crystal, space group, theory, magnetic moment [Bohr magnetons per atom]
Hf2OsZn, "Fm-3m, no. 225", r2SCAN, 0.00
Ca4Au3Pb, "P4/mmm, no. 123", PBEsol, 0.00
TlY2Ta3O12, P2/c, r2SCAN, 0.00
TiWC2, "P6_3/mmc, no. 194", r2SCAN, 0.00